DFT results

[r²SCAN+rVV10 with HSE06 band edges] Im-3m tantalum (110) contact on Cmc2_1 ZrGeTe4 (010) (remark: this method failed a lab check: a barrier's change between two metals on one substrate): n-type barrier height = 0.237 eV, p-type barrier height = 0.401 eV
[r²SCAN+rVV10 with HSE06 band edges] polar orthorhombic hafnia-type zirconia (210) covered by iridium (111): n-type barrier height = 2.85 eV
[r²SCAN with HSE06 band edges] Ti5Si3 on CdZnTe2(001) (remark: this method failed a lab check: a barrier's change between two contacts on one III–V crystal; this method failed a lab check: a barrier's change between two nitrides or other such compounds on Si or Ge): n-type barrier height = 0.954 eV, p-type barrier height = 0.523 eV
[r²SCAN+rVV10 with HSE06 band edges] Fm-3m lead (100) contact on Cmce BaB2Se6 (001) (remark: this method failed a lab check: a barrier's change between two metals on one substrate): n-type barrier height = 0.643 eV, p-type barrier height = 1.95 eV
[r²SCAN+rVV10 with HSE06 band edges] Fm-3m lanthanum monotelluride (100) contact on I-4 boron phosphate (100) (remark: this method failed a lab check: a barrier's change between two metals on one substrate): n-type barrier height = 2.26 eV, p-type barrier height = 7.37 eV
[r²SCAN+rVV10 with HSE06 band edges] aluminum fluoride (10−10) covered by gallium (010): n-type barrier height = 2.24 eV
[r²SCAN+rVV10 with HSE06 band edges] P6_3/mmc technetium (0001) contact on Fddd silver sulfate (001) (remark: this method failed a lab check: a barrier's change between two metals on one substrate): n-type barrier height = 1.38 eV, p-type barrier height = 1.78 eV
[r²SCAN+rVV10 with HSE06 band edges] Fm-3m yttrium antimonide (100) contact on I-42d silver gallium selenide (101) (remark: this method failed a lab check: a barrier's change between two metals on one substrate): n-type barrier height = 0.467 eV, p-type barrier height = 0.922 eV
[r²SCAN+rVV10 with HSE06 band edges] Fm-3m silver (100) contact on P4_2/mnm cobalt(II) fluoride (110) (remark: this method failed a lab check: a barrier's change between two metals on one substrate): n-type barrier height = 2.15 eV, p-type barrier height = 2.82 eV
[r²SCAN+rVV10 with HSE06 band edges] Im-3m Mo(100) on Ia-3 Lu2O3(100) (remark: this method failed a lab check: a barrier's change between two metals on one substrate): n-type barrier height = 1.45 eV, p-type barrier height = 4.26 eV
[r²SCAN+rVV10 with HSE06 band edges] Sr-terminated strontium hafnate (010) covered by rhenium (0001): n-type barrier height = 2.32 eV
[r²SCAN+rVV10 with HSE06 band edges] P63/mmc C(0001) on Pna21 ZnSiN2(100) (remark: this method failed a lab check: a barrier's change between two metals on one substrate): n-type barrier height = 2.58 eV, p-type barrier height = 2.30 eV
[r²SCAN+rVV10 with HSE06 band edges] lanthanum scandate (100) covered by indium (101): n-type barrier height = 2.12 eV
[r²SCAN+rVV10 with HSE06 band edges] P6_3/mmc Pt2B (0001) contact on P-3m1 tin diselenide (0001) (remark: this method failed a lab check: a barrier's change between two metals on one substrate): n-type barrier height = 0.130 eV, p-type barrier height = 1.14 eV
[r²SCAN+rVV10 with HSE06 band edges] Fm-3m InTe(100) on I4/mmm Sr3Ti2O7(001) (remark: this method failed a lab check: a barrier's change between two metals on one substrate): n-type barrier height = 1.31 eV, p-type barrier height = 2.14 eV
[r²SCAN+rVV10 with HSE06 band edges] zirconium (10-10)/single-layer MoSSe (Se side down) contact (remark: this method failed a lab check: a barrier's change between two contacts, against spectra): n-type barrier height = 0.794 eV, p-type barrier height = 1.15 eV
[r²SCAN+rVV10 with HSE06 band edges] Im-3m Ta(110) on Pna21 BiInO3(100) (remark: this method failed a lab check: a barrier's change between two metals on one substrate): n-type barrier height = 2.04 eV, p-type barrier height = 1.80 eV
[r²SCAN+rVV10 with HSE06 band edges] yttrium oxyfluoride (0001) covered by tungsten (110): n-type barrier height = 2.77 eV
[r²SCAN with HSE06 band edges] α-FeSi2 contact on cadmium selenide (0001) (remark: this method failed a lab check: a barrier's change between two contacts on one III–V crystal; this method failed a lab check: a barrier's change between two nitrides or other such compounds on Si or Ge): n-type barrier height = -0.282 eV, p-type barrier height = 1.70 eV
[r²SCAN+rVV10 with HSE06 band edges] palladium (100)/single-layer tin monosulfide contact (remark: the sheet didn't stay whole; this method failed a lab check: a barrier's change between two contacts, against spectra): n-type barrier height = 0.853 eV, p-type barrier height = 1.29 eV
[r²SCAN+rVV10 with HSE06 band edges] P4_2/mnm tantalum dioxide (100) contact on Fm-3m hafnium oxide (111), lattice match 2 (remark: this method failed a lab check: a barrier's change between two metals on one substrate): n-type barrier height = 1.52 eV, p-type barrier height = 3.92 eV
[r²SCAN+rVV10 with HSE06 band edges] Fm-3m zirconium carbide (100) contact on P-3m1 BaMg2Sb2 (10-11) (remark: this method failed a lab check: a barrier's change between two metals on one substrate): n-type barrier height = 0.289 eV, p-type barrier height = 0.877 eV
[r²SCAN with HSE06 band edges] barium contact on Cd2SeTe (110) (remark: this method failed a lab check: a barrier's change between two contacts on one III–V crystal; this method failed a lab check: a barrier's change between two nitrides or other such compounds on Si or Ge): n-type barrier height = -0.169 eV, p-type barrier height = 1.27 eV
[r²SCAN+rVV10 with HSE06 band edges] Fm-3m Pd(110) on F-43m CdTe(110) (remark: this method failed a lab check: a barrier's change between two metals on one substrate): n-type barrier height = 0.198 eV, p-type barrier height = 1.09 eV [expt.: Pd on CdTe: Schottky barrier for electrons = 0.86 eV (300 K, n-type; average where reported values spread)]